Formula, Symmetry, System, Method, Calculated Eg^dir [eV]
GaBNP, "P-6m2, No. 187", "uniaxial strain ∥ [11-20]: +2.4%, transverse dimensions constant", HSE06@PBE, 1.001